Simulation summary

Ag2Sc2USe6 in C2/m by r²SCAN+rVV10 -> density-of-states mass of conduction electrons 4.9 m0, N$_{C}$ (300 K) 2.7e+20 cm⁻³, separation between the lowest conduction band and the next one of the same spin 0.16 eV, effective mass of a hole (m*$_{h}$) 5.4 m0, hole density-of-states effective mass 4.1 m0, N$_{V}$ (300 K) 2.1e+20 cm⁻³
C$_{33}$H$_{20}$ in I$\bar{4}$, #82 by r²SCAN+rVV10 -> energy above the ground-state hull 337 meV atom⁻¹, cohesion energy 5.47 eV atom⁻¹, mass density 1.24 g/cm^3
VCoIr in P6$_{3}$/mmc, #194 by r2SCAN -> normalized volume derivative of the magnetic moment, (V/M)(dM/dV) 3.33, inverse volume compressibility 260 GPa
CoF$_{3}$ in C2/c, #15 by r²SCAN+U -> T$_{N}$ 373 K, magnetic ordering temperature in the mean-field approximation 525 K, T$_{CW}$ -563 K, bandwidth of the spin-wave dispersion 68 meV, maximum spin-wave velocity 23 km/s; vs experimental value: CoF3 (R-3c): Néel temperature 460 K (Mössbauer spectroscopy)
CoF$_{2}$·2H$_{2}$O in P$\bar{1}$, #2 by r²SCAN+U+rVV10 -> number of electrons in occupied 2p states per F atom 5.7, F 2p-band center vs. VBM (occupied states) -3.82 eV
Pt$_{6}$Si$_{5}$ in P2$_{1}$/m, #11 by r2SCAN -> Pt–Si nearest-neighbor distance 2.34 Å
Hf8C3N3S2 in P-3m1 by r2SCAN -> absorptive part of the interband relative permittivity at 0.5 eV 62, absorptive part of the interband relative permittivity at 0.75 eV 46, absorptive part of the interband relative permittivity at 1 eV 39, absorptive part of the interband relative permittivity at 1.25 eV 40, absorptive part of the interband relative permittivity at 1.5 eV 32, absorptive part of the interband relative permittivity at 2 eV 18
ordered Rb0.5K1.5Te in P-4m2, no. 115 by r²SCAN+rVV10 -> energy above the ground-state hull 19 meV atom⁻¹, cohesion energy 2.63 eV atom⁻¹, mass density 2.74 g/cm^3, E$_{form}$ (SOC) -1.191 eV atom⁻¹
MgSc$_{2}$VO$_{6}$ in P1, #1 by r²SCAN+U shifted to the HSE06 gap -> direct absorption onset at α = 1 μm⁻¹ 3.07 eV, theoretical absorption threshold measured from the band-gap energy 0.08 eV, direct absorption onset at α = 10 μm⁻¹ 4.78 eV, α$_{direct}$ at λ = 589 nm 0.00 per μm, limiting efficiency of a 0.5-micrometre-thick solar cell based on the direct absorption spectrum 2.3 %
KPuH$_{2}$Br$_{8}$ in P$\bar{1}$, #2 by r²SCAN+rVV10 -> average volume per atom 31 Å³/atom
Ta$_{2}$SeS$_{3}$ in P$\bar{6}$m2, #187 by r²SCAN+rVV10 -> normalized volume derivative of the magnetic moment, (V/M)(dM/dV) 0.47, inverse volume compressibility 39.9 GPa
Cu2HfTe2Se in C2/m by r2SCAN -> Cu–Se nearest-neighbor distance 2.43 Å, Cu–Te nearest-neighbor distance 2.55 Å, Hf–Te nearest-neighbor distance 2.76 Å